Computed values

Q: What does PBE0-D3(BJ)/SMD//B3LYP-D4 give for the aqueous-phase reaction of HF, aided by H3O⁺, with the silicon nitride model compound Si(NHSiH3)(OH)2-NHSiH3 to break the Si–N bond (explicit solvation by 3 extra waters, 1 molar etchant in preassociated form, associative channel) (remark: this method missed its lab check; rough, as its top isn't a saddle; ωB97M-V's Si-N barriers are far below those from measured etch rates)?
A: The Δ‡G at 25 °C (greatest increase from the reactants or any preceding local minimum) is 32.5 kJ mol⁻¹ and the log10 of the pseudo-first-order Eyring rate constant per bond in s⁻¹ at 25 °C and 1 mol/L preassociated etchant is 7.1.

Q: What does PBE0-D3(BJ)/SMD//B3LYP-D4 give for HCl attack on an InF2(H2O)-OIn(OH)2(H2O) cluster representing In2O3 with In–O bond rupture in aqueous medium (3 additional explicit water molecules, 1 M preassociated etchant, incoming ligand binds to the metal first) (remark: this method missed its lab check; the metal has fewer neighbors than in many solids, so may react far more easily than its film; the metal may hold too few waters; ωB97M-V's barriers on metals are below measured ones; forms with a further bridge, which can be much lower, were left out)?
A: The Δ‡G at 25 °C (greatest increase from the reactants or any preceding local minimum) is 32.4 kJ mol⁻¹ and the log10 of the pseudo-first-order Eyring rate constant per bond in s⁻¹ at 25 °C and 1 mol/L preassociated etchant is 7.1.

Q: What does r2SCAN-D4/SMD//B3LYP-D4 give for the aqueous oxidation of the Ge-H bond of Ge(SiH3)3-H (a SiGe cluster model) by H2O2 with F⁻ (microsolvated by 3 additional waters, 1 M etchant with its components preassociated, oxidation in a single step) (remark: this method missed its lab check; B3LYP-D4 and ωB97M-V disagree, so the saddle may be misplaced; ωB97M-V's barriers for Ge and SiGe are far above those from measured etch rates)?
A: The Δ‡G at 25 °C (greatest increase from the reactants or any preceding local minimum) is 86.5 kJ mol⁻¹ and the log10 of the pseudo-first-order Eyring rate constant per bond in s⁻¹ at 25 °C and 1 mol/L preassociated etchant is -2.4.

Q: What does PBE0-D3(BJ)/SMD//B3LYP-D4 give for the oxidation of the Ge-Ge bond in the GeH(GeH3)(OH)-GeH3 cluster (a model for germanium) by H2O2 in the presence of NH3 in aqueous medium (explicit solvation +3 H2O, 1 M etchant, components pre-bound, alternative to the lowest path located, stepwise oxidation) (remark: this method missed its lab check; ωB97M-V's barriers for Ge and SiGe are far above those from measured etch rates)?
A: The Δ‡G at 25 °C (greatest increase from the reactants or any preceding local minimum) is 99.2 kJ mol⁻¹.

Task: estimate the LC-ωPBE-D3(BJ)/SMD//B3LYP-D4 result for the aqueous cleavage of the Si-O bond of Si(OH)2-O in the ring Si(OH)2O(SiH2O)4 (a cluster model of SiO2) by HO2⁻ (keeping its O-O bond) (3 further explicit waters, etchant at 1 mol/L, associative path) (remark: this method missed its lab check).
Answer: Δ‡G at 25 °C (greatest increase from the reactants or any preceding local minimum) 59.1 kJ mol⁻¹ and log10 of the per-bond transition state theory rate in s⁻¹ at 25 °C in 1 M etchant 2.4

Q: What does r2SCAN-D4/SMD//B3LYP-D4 give for the aqueous cleavage of the Si-N bond of SiF2-NH in the ring SiF2NH(SiH2NH)3 (a cluster model of silicon nitride) by water (helped by H3PO4) (3 further explicit waters, etchant at 1 mol/L, an alternative to the lowest path found, associative path) (remark: this method missed its lab check; ωB97M-V's Si-N barriers are far below those from measured etch rates)?
A: The Δ‡G at 25 °C (greatest increase from the reactants or any preceding local minimum) is 43.0 kJ mol⁻¹.

Task: estimate the r2SCAN-D4/SMD//B3LYP-D4 result for the aqueous cleavage of the Sn-O bond of Sn(OH)3-OSn(OH)3 (a cluster model of SnO2) by water (3 further explicit waters, in pure water, hydrolysis) (remark: this method missed its lab check; the metal has fewer neighbors than in many solids, so may react far more easily than its film; the metal may hold too few waters; ωB97M-V's barriers on metals are below measured ones; forms with a further bridge, which can be much lower, were left out).
Answer: Δ‡G at 25 °C (greatest increase from the reactants or any preceding local minimum) 47.0 kJ mol⁻¹ and log10 of the Eyring rate constant per bond (s⁻¹) in pure water at 25 °C 4.6

Task: estimate the PBE0-D3(BJ)/SMD//B3LYP-D4 result for the aqueous cleavage of the Si-C bond of Si(OH)2F-CH2SiH3 (a cluster model of SiC or SiCO) by water (helped by NH3) (3 extra explicit H2O, [etchant] = 1 M, associative pathway) (remark: this method missed its lab check).
Answer: Δ‡G at 25 °C (greatest increase from the reactants or any preceding local minimum) 121.4 kJ mol⁻¹ and log10 of the per-bond transition state theory rate in s⁻¹ at 25 °C in 1 M etchant -8.5

Q: What does r2SCAN-D4/SMD//B3LYP-D4 give for the oxidation by H2O2(aq) combined with F⁻ of the germanium-silicon bond in the Ge(SiH3)3-SiH3 cluster used to model SiGe (3 further explicit waters, etchant at 1 mol/L, its parts already together, a second alternative to the lowest path found, multistep oxidation) (remark: this method missed its lab check; ωB97M-V's barriers for Ge and SiGe are far above those from measured etch rates)?
A: The Δ‡G at 25 °C (greatest increase from the reactants or any preceding local minimum) is 70.2 kJ mol⁻¹.

Task: estimate the ωB97M-V/C-PCM//B3LYP-D4 result for OH⁻-mediated Si–O bond scission in the SiO2 model cluster Si(OSiH3)F2-OSiH3 in water (6 extra explicit H2O, [etchant] = 1 M, second alternative to the lowest path found, associative) (remark: this method missed its lab check).
Answer: Δ‡G at 25 °C (greatest increase from the reactants or any preceding local minimum) 65.6 kJ mol⁻¹

Q: What does ωB97M-V/C-PCM//B3LYP-D4 give for aqueous-phase Si–N bond scission in the SiCN cluster model Si(CH3)2(NH2)-NHSiH3 by HO2⁻ without O–O cleavage in the anion (3 extra explicit H2O, [etchant] = 1 M, associative pathway) (remark: this method missed its lab check; ωB97M-V's Si-N barriers are far below those from measured etch rates)?
A: The Δ‡G at 25 °C (greatest increase from the reactants or any preceding local minimum) is 85.9 kJ mol⁻¹ and the log10 of the per-bond transition state theory rate in s⁻¹ at 25 °C in 1 M etchant is -2.3.

Q: What does r2SCAN-D4/SMD//B3LYP-D4 give for Si–Si bond breaking by F⁻ attack on SiF3-SiH(SiH3)2 in water (cluster model for Si) (3 extra explicit H2O, [etchant] = 1 M, associative pathway) (remark: this method missed its lab check)?
A: The Δ‡G at 25 °C (greatest increase from the reactants or any preceding local minimum) is 48.8 kJ mol⁻¹ and the log10 of the per-bond transition state theory rate in s⁻¹ at 25 °C in 1 M etchant is 4.2.

Q: What does r2SCAN-D4/SMD//B3LYP-D4 give for the H3PO4-assisted hydrolysis of the Si–Si bond in the silicon cluster model Si(SiH3)2F-SiH3 in aqueous solution (extra explicit waters: 3, etchant: 1 M, mechanism: associative, path: alternative to the lowest found) (remark: this method missed its lab check)?
A: The Δ‡G at 25 °C (greatest increase from the reactants or any preceding local minimum) is 116.2 kJ mol⁻¹.

Task: estimate the r2SCAN-D4/SMD//B3LYP-D4 result for the aqueous oxidation of the Si-Si bond of SiF3-SiH2PH2 (a cluster model of phosphorus-doped silicon) by HO2⁻ (3 additional explicit water molecules, 1 M etchant, stepwise oxidation) (remark: this method missed its lab check).
Answer: Δ‡G at 25 °C (greatest increase from the reactants or any preceding local minimum) 16.8 kJ mol⁻¹ and log10 of the per-bond transition state theory rate in s⁻¹ at 25 °C in 1 M etchant 9.8

Task: estimate the PBE0-D3(BJ)/SMD//B3LYP-D4 result for the aqueous-phase scission of the Si-C linkage by F⁻ in the Si(OH)3-CH3 cluster representing a low-κ organosilicate dielectric (A-type (associative) path, +1 explicit H2O, 1 M etchant) (remark: this method missed its lab check; B3LYP-D4 and ωB97M-V disagree, so the saddle may be misplaced; with so few waters the barrier may be far off).
Answer: Δ‡G at 25 °C (greatest increase from the reactants or any preceding local minimum) 139.3 kJ mol⁻¹ and log10 of the per-bond transition state theory rate in s⁻¹ at 25 °C in 1 M etchant -11.6

Q: What does PBE0-D3(BJ)/SMD//B3LYP-D4 give for the breaking of the Si-O bond in a cluster model of SiO2, Si(OSiH3)F2-OSiH3, on reaction with F⁻ in the aqueous phase (A-type (associative) path, +1 explicit H2O, 1 M etchant) (remark: this method missed its lab check; with so few waters the barrier may be far off)?
A: The Δ‡G at 25 °C (greatest increase from the reactants or any preceding local minimum) is 84.3 kJ mol⁻¹ and the log10 of the per-bond transition state theory rate in s⁻¹ at 25 °C in 1 M etchant is -2.0.